Calculated properties

Within r2SCAN, an In atom (bonded to 5 O; 3.89 Å from the defect) at an O vacancy (charge 0; the missing O was bonded to 4 Zn; nearest metals Zn at 1.2 Å, Zn at 1.5 Å, Zn at 2.6 Å, Zn at 3.0 Å and Zn at 3.0 Å) in amorphous In-Zn-O with In:Zn = 1:3 (remark: not checked against measurements; a learned potential made the glass; it may ionize in a larger cell; includes a lasting rearrangement of the glass; with the core hole its sign may differ) is found to have an initial-state ΔBE(In 1s) vs. the In mean in the defect-free film of -0.04 eV and an initial-state In 1s core-level shift (CLS) from the same atom's binding energy in the pristine structure of -0.01 eV. An O atom (bonded to 3 In and 1 Zn; 3.13 Å from the defect) at an O vacancy with one H 3.3 Å away (charge -1; as H on metal; the missing O was bonded to 2 Ga and 1 Zn; the metals nearest to the vacant site are In at 1.5 Å, Ga at 1.8 Å, Zn at 2.1 Å, In at 3.2 Å and Ga at 3.3 Å) in amorphous In-Ga-Zn-O (In:Ga:Zn = 1:2:1) was studied in HSE06 on r²SCAN geometries (remark: such values missed their lab check; a learned potential made the glass; metals trap two of the electrons, and in HSE06 such forms are almost never as stable as charge +1), where its ¹⁷O C_Q equals 4.09 MHz. the reaction Rh(CH2CHCHCH2)(Cp)* → Rh(CH2CHCHCH)(Cp)* + H* on Rh(111) precovered with 1.9 (Cp) per nm² (1.57 nm² surface supercell) was studied in optB88-vdW//rev-vdW-DF2 (remark: the same calculation in rev-vdW-DF2 missed its lab check on clean surfaces' barriers; an adsorbate's ring lies on the surface, and has nearly left its metal; an adsorbed state may be short-lived), where its forward activation barrier from the adsorbed reactant equals 0.75 eV. perovskite BaTiO3 with 1 Sc for Ti and 1 Nb for Ti in 8 formula units (lowest arrangement found, stress-free, space group Cm, pseudocubic axes a ≤ b ≤ c) was studied in r²SCAN+rVV10 (remark: this method missed its lab check; the cell is polar, so this may be a frozen ferroelectric's response), where its frequency of the soft mode polarized along a equals 116 cm^-1, its soft-mode frequency (E ∥ b) equals 116 cm^-1, its frequency of the soft mode polarized along c equals 161 cm^-1, its fractional soft-mode contribution to ε_ion along a equals 0.12, its Δε_soft/ε_ion along b equals 0.12 and its soft-mode fraction of the ionic dielectric tensor component ε_ion,cc equals 0.12. Hf in place of one Mo atom 2.3 Å below the Mo/Si-terminated tetragonal MoSi2(110) surface was studied in RPBE on rescaled rev-vdW-DF2 geometries (remark: the same calculation in rev-vdW-DF2 missed its lab check on pure metals), where its E_sub (Hf replacing Mo, solid Hf and Mo as references) equals 0.92 eV and its E_segr from a like site at 4.6 Å depth to this site (negative if exothermic) equals -0.14 eV. Rh on a lattice site in Ru (P6₃/mmc) was studied in r2SCAN (remark: not checked against measurements), where its solution energy of Rh relative to bulk Rh equals 0.00 eV. Within r²SCAN+rVV10, the reaction Si-Si + H2S → Si-SH + H-Si of one molecule with one Si-Si bond in hydrogenated a-SiC containing 42 atom % H (Si₄₀C₄₄H₆₀ supercell) (Si–Si scission at a site chosen as representative, 2.31 Å bond, target Si bound to 1 H, 2 C and 1 Si, leaving-group Si to 2 C and 2 Si at 103°, 113° and 114° to the cleaved bond) (remark: the glass is a bond-switching model) is found to have a zero-point vibrational energy correction for the pre-reactive complex with respect to the separated molecule and glass of 0.09 eV and a ΔZPE of reaction (vs. free molecule + bare glass) of 0.10 eV. Within HSE06, Ir on Si's site in 4H-SiC (P63mc) (4H polytype, charge 0, spin 1/2, on the hexagonal site of Si, about Cs symmetry, nucleus: Ir with 4 C at 1.99 to 2.05 Å, part of the defect and with the most spin) is found to have a local spin population from Voronoi analysis of 0.396 electrons, a s-projected spin magnetization within the atom's PAW sphere of 0.016 electrons, a p contribution to the site's PAW-sphere spin magnetisation of 0.022 electrons and a d contribution to the site's PAW-sphere spin magnetisation of 0.281 electrons. an extra Rh atom in amorphous ZrSiO4 (charge +3, Fermi level at mid-gap, mean over cells' lowest sites) was studied in PBEsol on r²SCAN geometries (remark: not checked against measurements; a learned potential made the glass), where its solution energy relative to bulk Rh equals 3.44 eV and its E_sol vs. isolated Rh atom equals -3.24 eV. Within HISS, F on O's site in amorphous In-Ga oxide (In:Ga = 3:1) (at an O site originally bonded to In at 2.13 Å, In at 2.21 Å, In at 2.31 Å, In at 2.64 Å) (remark: a learned potential made the glass; not checked against measurements; one site in one model) is found to have a Fermi level, counted upwards from the conduction band minimum, at which the ion takes two electrons and parts into a neutral O vacancy and a distant ion (charge +1) of 1.23 eV. Within harmonic transition-state theory on optB88-vdW//rev-vdW-DF2, the reaction N2* → 2 N* on Ir(111) precovered with 7.8 NH per nm² (1.03 nm² cell) (remark: the same calculation in rev-vdW-DF2 missed its lab check on clean surfaces' barriers; the layer rearranges into a higher form than its reference, and a lower one may exist; the layer has a lower arrangement that the search missed) is found to have a log10(kf/s⁻¹) at 200 °C of -25.9, a log10(kf/s⁻¹) at 300 °C of -19.2 and a log10(kf/s⁻¹) at 400 °C of -14.6. The recoil ejection of Al(NH3) from the surface of AlN(0001) with every top Al capped, three quarters by NH₂ and one quarter by NH₃ (Al(NH₃) with 3 Al-N bonds to the surface given a translational kick straight out along the normal, its Al starting 2.54 Å under the highest atom, in a 1.00 nm² cell at 0 K) was studied in r2SCAN, where its mean length of its Al-N bonds to the surface before the kick equals 1.87 Å, its Al-N interatomic distance within the group, before the kick equals 1.93 Å, its average length of the N-H bonds within the group before the kick equals 1.04 Å, its net charge of the group from Bader analysis before the impulse equals 2.34 e, its Bader effective charge of the struck aluminum atom before momentum transfer equals 2.40 e and its average QTAIM charge of the N atoms directly bonded to it before the impulse equals -2.39 e. Within r2SCAN, polar orthorhombic (Pca21) Hf0.5Zr0.5O2 with Gd on 6.25% of the cation sites, Si on 3.12% of the cation sites and compensating vacancies on 1.56% of the O sites (stress-free, one quasi-random Zr15Hf14Gd2SiO63 cell, single domain, axis 1 the long one and 3 along the polarization as counted from fluorite) (remark: not checked against measurements) is found to have a d33 piezoelectric coefficient of -0.3 pm/V, a d31 piezoelectric coefficient of -1.9 pm/V, a d32 piezoelectric coefficient of -1.8 pm/V, a d15 piezoelectric coefficient of 1.2 pm/V, a d24 piezoelectric coefficient of 12.4 pm/V and an effective piezoelectric coefficient d33,f of a clamped film along c of -1.43 pm/V. Intact adsorbed tBuNH2 on α-cristobalite SiO2(101) with 4.9 single silanols per nm² (coverage 0.61 per nm²) was studied in r²SCAN on r²SCAN+rVV10 geometries, where its vacuum-level shift upon adsorption (vs. the adsorbate-free surface) equals -0.45 eV. a V_O defect in the vicinity of the interface between Al₂O₃ and the As-terminated (001) surface of GaAs (2.5 Å into the amorphous Al2O3 from interface 1, the upper As-terminated (001) face of GaAs against Al2O3, at a site bonded to 3 Al, Fermi level at the VBM of GaAs, against O2 molecules) was studied in HSE06 (remark: one site in one model; not checked against measurements), where its defect formation energy E_f for q = +1 equals 7.10 eV and its defect formation energy E_f for q = 0 equals 6.40 eV. Within r2SCAN, w-Zn₀.₆₇Mg₀.₃₃O:Sr with Sr at 16.7% of cation sites (σ = 0, single SQS configuration, Zn₂₄Mg₁₆Sr₈O₄₈) (remark: not checked against measurements) is found to have an a of 3.373 Å and a lattice parameter c of 5.262 Å.